- KMg2Cl5 (Cmcm): DFT-r2SCAN effective electron mass in the a direction 0.40 m_e, me* along c 0.44 m_e, electron m* (∥ b) 0.49 m_e
- NiPt2Au (P4/mmm): DFT-r2SCAN unscreened Drude plasma frequency ħω_p 6.70 eV, unscreened plasma energy (minimum over polarisation directions) 6.18 eV, lowest bulk plasmon energy 23.72 eV, −ε1/ε2 at 633 nm 0.64, solar absorptance of an opaque sample 28 %, light transmittance τv of a 10 nm layer 22 %